Formula, Symmetry, System, Functional, Result, measured
Al2In2PAsSb2, Fmm2, "+2% uniaxial strain along [100], other dimensions held", HSEsol, theoretical minimum direct band gap 0.965 eV; E_strained − E_unstrained 3.788 meV atom⁻¹; applied uniaxial stress (σ > 0 for tension) 2.188 GPa, -
Sn₃O₄ (tritin tetroxide), Pbam, -, DD-r²SCANH, theoretical minimum direct band gap 2.382 eV, -
MgCd2S3, Immm, +1.5% shear strain between [010] and [001], WC, theoretical minimum direct band gap 0.641 eV, -
Br₅CsMgRb₂, Immm, -, DD-r²SCANH+SOC, theoretical minimum direct band gap 6.798 eV, -
Cd₂Cs₂Na₂SeTe₃, C2, -, DD-RSH-CAM, theoretical minimum direct band gap 2.580 eV, -
MgO (magnesium oxide), P3m1, strained +2.4% in shear between [1-100] and [11-20], HSE06 hybrid DFT, theoretical minimum direct band gap 5.217 eV, unstrained MgO (Fm-3m): band gap = 8.0 eV (probably optical gap)
AsMgPSn, I2₁2₁2₁, -, HSE06 hybrid DFT, theoretical minimum direct band gap 1.672 eV, -
Pb2Sb2O4BrCl, Amm2, -, LAK, theoretical minimum direct band gap 2.499 eV, -
PbSb₂O₆ (lead metaantimonate), C2/m, using the PbV₂O₆ cell parameters, GW (G0W0@r²SCAN), theoretical minimum direct band gap 2.515 eV, -
Zn₂GeO₄ (zinc germanate), Imma, -, TASK, theoretical minimum direct band gap 2.908 eV, Zn2GeO4 (R-3): band gap = 4.9 eV (300 K)
ordered Hg₀.₇₅Zn₀.₂₅Te, Pm, -, HSE06 hybrid DFT, theoretical minimum direct band gap 0.395 eV, -
Ag₂GeSTe₂, Cmc2₁, at a pressure of 1 GPa, B1WC, theoretical minimum direct band gap 1.005 eV, -
AlB₃N₄, P-4m2, (001) in-plane biaxial strain of +2.4%, HSE06 hybrid DFT, theoretical minimum direct band gap 4.622 eV, -
Al2BP2As, P3m1, -0.5% biaxial strain in the (10-10) plane, rMS-RPBEl, theoretical minimum direct band gap 1.489 eV, -
Ag₂CaS₂, P-3m1, using the SrAg₂S₂ cell parameters, r2SCAN meta-GGA, theoretical minimum direct band gap 1.191 eV, -
CsRbAuBr, F-43m, -, HSE06 hybrid DFT, theoretical minimum direct band gap 3.896 eV, -
β-gallium(II) sulfide, -, uniaxially strained by +3% along [11-20], LDA (VWN), theoretical minimum direct band gap 1.184 eV, "unstrained GaS (hexagonal layered, P63/mmc): smallest direct gap = 3.1 eV"
La₂MgO₆Sn, R-3, -, B3LYP, theoretical minimum direct band gap 6.158 eV, -
N₃WY, Pm, "+2.4% biaxial strain in (001), no Poisson relaxation", HSE06 hybrid DFT, theoretical minimum direct band gap 1.773 eV, -
GeHfO₈Sn₂, Cmmm, -, SCAN+rVV10, theoretical minimum direct band gap 2.401 eV, -
Cd₃SSe₂, P3m1, -, r²SCAN+D3(BJ)-ATM, theoretical minimum direct band gap 1.147 eV, -
Ba₂Nb₂O₈Sr, R-3m, using the Ba₂SrV₂O₈ cell parameters, DD-RSH-CAM, theoretical minimum direct band gap 7.721 eV, -
Ca₃O₄Zn, Cmmm, uniaxially strained by -0.8% along [001], optB88-vdW, theoretical minimum direct band gap 3.035 eV, -
AgInS₂ (silver indium sulfide), P3m1, -, DD-RSH-CAM, theoretical minimum direct band gap 2.026 eV, "AgInS2 (tetragonal chalcopyrite, I-42d): band gap = 1.87 eV"